With GGA-PBEsol, we obtain for CCrMoSi$_2$Y$_2$ [Cm, no. 8] an electronic density of states near the Fermi level (within about 0.4 eV) of 0.412 states/eV per atom.